DFT results

According to LAK, Te substituting for Sb in NaSnSb (space group P63mc) (1 in 8) (remark: doubtful: it includes the strain energy of another functional's geometry) has a substitution energy E_sub of 0.01 eV.
According to GGA-PBEsol, selenium replacing nitrogen (Se_N) in In3AlNSb3 (space group No. 160) ((0001) biaxial strain ε∥ = +1.2% (ordered-cell indexing), 1 of 4 sublattice sites) has a substitution energy E_sub of -1.95 eV.
According to PBE+D3(BJ), V substituting for Ta in TaWS4 (space group P-6m2) (1 in 4) has a substitution energy E_sub of 0.51 eV.
According to r2SCAN+D3(BJ), selenium replacing sulfur (Se_S) (next to 3 Mo) in MoZrS4 (space group No. 187) (1 of 16 replaced) has a substitution energy E_sub of 0.24 eV.
At the PBE+D3(BJ) level, chlorine replacing tellurium (Cl_Te) (site 2 of 4) in Sb2SeTe2 (space group No. 1) (1 of 12 replaced) (remark: doubtful) shows a substitution energy E_sub of -0.54 eV.
According to MACE-MPA-0 (machine-learned potential), manganese replacing copper (Mn_Cu) in B2 PdCu (space group No. 221) (1 of 16 replaced) has a substitution energy E_sub of -0.61 eV.
At the GGA-PBEsol level, silver replacing copper (Ag_Cu) in CuAuSb2 (space group No. 164) (1 of 9 replaced) shows a substitution energy E_sub of 0.31 eV.
According to SevenNet-0 (machine-learned potential), phosphorus replacing selenium (P_Se) in Mg4SeTe3 (space group No. 115) (1 of 4 replaced) has a substitution energy E_sub of 1.77 eV.
According to LDA, magnesium replacing titanium (Mg_Ti) in Ti2ZrHfSi8 (space group No. 8) (1 of 4 replaced) (remark: doubtful: it includes the strain energy of another functional's geometry) has a substitution energy E_sub of 2.72 eV.
According to GGA-PBE, a lead substitutional (Pb_Mo) in molybdenum (1 of 32 replaced) (remark: doubtful: it includes the strain energy of another functional's geometry) has a substitution energy E_sub of 2.26 eV.
According to r²SCAN, magnesium replacing gallium (Mg_Ga) in GaIn2Sb3 (space group No. 156) (1 of 4 replaced) has a substitution energy E_sub of -0.05 eV.
At the r2SCAN+rVV10 level, nitrogen replacing oxygen (N_O) (1-fold site) in CuPb2TeO6 (space group No. 87) (1 of 30 replaced) (remark: doubtful: it includes the strain energy of another functional's geometry) shows a substitution energy E_sub of 4.78 eV.